MgSnN2 (No. 166)
functional: DFT (PBEsol)
elastic Debye temperature: 650.3 K